| formula | case | functional | remark | result |
|---|---|---|---|---|
| an extra Br atom in amorphous WSi2 | in one cell, at the most stable site, with nearby atoms W 2.50, W 2.57, Si 2.77 Å away | r2SCAN | a most stable site has a host atom moved to another place, and a lower one may have been missed; a learned potential made the glass | lowest of the three Br vibrational frequencies with host atoms fixed 140 cm⁻¹; second-highest of the three vibrational frequencies of Br in the frozen host 186 cm⁻¹; bromine vibrational wavenumber in the fixed host (highest of three modes) 211 cm⁻¹ |
| a shorted capacitor of tetragonal (P4mm) PbTiO3 (001) between RuO2-ended SrRuO3(001) electrodes | 17 cation planes thick, ending in PbO, cubic perovskite SrRuO3 strained to fit the film, abrupt single-domain model, with La in place of all the outermost cations at its top interface, polarized away from the top interface, reached by spontaneous reversal from the opposite polarity, planes counted from the interface that the polarization points away from | r²SCAN+rVV10 | not checked against measurements | layer-projected DOS at the Fermi energy, cation layer 7 3.6e-07 per eV per cation; layer-projected DOS at the Fermi energy, cation layer 8 4.9e-07 per eV per cation; layer-projected DOS at the Fermi energy, cation layer 9 4.6e-07 per eV per cation; layer-projected DOS at the Fermi energy, cation layer 10 5e-06 per eV per cation; layer-projected DOS at the Fermi energy, cation layer 11 4.3e-06 per eV per cation; layer-projected DOS at the Fermi energy, cation layer 12 0.00016 per eV per cation |